Computed values

Within hybrid DFT (HSE06), an O vacancy holding one H in amorphous In-Ga-Zn oxide (In:Ga:Zn = 1:1:2) (Fermi level at the conduction band minimum, against ½O2 and ½H2) (remark: a learned potential made the glass; not checked against measurements; some of its traps are shallow in r2SCAN, and may ionise in a larger cell) is found to have a formation energy standard deviation among defect sites, charge -1 of 0.52 eV.
Within ωB97M-V//ωB97X-D3(BJ), gaseous Mo(CO)4(PF3)⁻ (anion of: tetracarbonyl(trifluorophosphine)molybdenum) is found to have a spin multiplicity of the ground state of 2.
Within r²SCAN on r²SCAN+rVV10 geometries, the 3-cation-layer unsupported (001) slab of anatase TiO<sub>2</sub> (space group I41/amd) (pristine surface) (remark: not checked against measurements) is found to have a surface energy (mean of both faces) of 1.17 J/m² and an abs. face-to-face vacuum-level offset of 0.00 eV.
a single gas-phase pair of neutral H and Bi atoms (lowest-energy state found, classical scattering from the repulsive branch, as a function of c.m. collision energy) was studied in scalar-relativistic PBE0 (remark: not checked against measurements), where its σ<sub>m</sub> at 100 eV equals 1.34 Å², its σ<sub>m</sub> at 300 eV equals 0.648 Å², its σ<sub>m</sub> at 1000 eV equals 0.250 Å² and its σ<sub>m</sub> at 3000 eV equals 0.0907 Å².
Within ωB97M-V/C-PCM//B3LYP-D4, the aqueous cleavage of the Si-N bond of Si(NH2)3-NHSiH3 (a cluster model of silicon nitride) by water (helped by F⁻) (3 further explicit waters, etchant at 1 mol/L, associative path) (remark: this method missed its lab check; in ωB97M-V/SMD it lies below a neighboring minimum, so is no barrier from that side) is found to have a G<sub>rel</sub> of the 3rd TS (H transfer, T = 25 °C, zero at separated reactants) of 60.2 kJ/mol and a Gibbs free energy of the fourth transition state (Si-N bond cleavage) relative to the separated reactants at 25 °C of 54.3 kJ/mol.
Within scalar-relativistic PBE0, a single gas-phase pair of neutral Ca and Co atoms (lowest-energy state found, with respect to the isolated atoms) (remark: not checked against measurements) is found to have a two-body interaction energy at 0.5 Å separation of 1018.6 eV, a two-body interaction energy at 0.6 Å separation of 534.6 eV, a two-body interaction energy at 0.7 Å separation of 287.6 eV, a two-body interaction energy at 0.8 Å separation of 162.9 eV, a two-body interaction energy at 0.9 Å separation of 96.44 eV and a two-body interaction energy at 1 Å separation of 58.46 eV.
a single gas-phase pair of neutral I and Xe atoms (lowest electronic state identified) was studied in scalar-relativistic r²SCAN, where its ΔE from the lowest to the next-lowest electronic configuration found at R = 1.2 Å equals 0.67 eV, its ΔE from the lowest to the next-lowest electronic configuration found at R = 1.3 Å equals 0.48 eV, its ΔE from the lowest to the next-lowest electronic configuration found at R = 1.4 Å equals 0.14 eV, its ΔE from the lowest to the next-lowest electronic configuration found at R = 1.5 Å equals 0.24 eV, its ΔE from the lowest to the next-lowest electronic configuration found at R = 1.6 Å equals 0.57 eV and its ΔE from the lowest to the next-lowest electronic configuration found at R = 3 Å equals 0.99 eV.
The reaction Si-O + HF → Si-F + H-O of one molecule with one Si-O bond in amorphous Hf2Si2O5N2 (at one 1.64 Å bond picked for a low transition state and for a low product, with the attacked Si bonded to 3 O and 1 N, and the leaving O to 1 Si and 2 Hf at angles of 90° and 138° to the bond, with the molecule beside it, before it reacts) was studied in r²SCAN+rVV10 (remark: a learned potential made the glass), where its Bader atomic charge Q of the attacked silicon centre equals 3.18 e, its atoms-in-molecules (AIM) net charge of the leaving oxygen equals -1.53 e, its AIM charge on the fluorine atom from the reactant molecule equals -0.82 e and its partial charge (Bader) on the transferred H equals 0.75 e.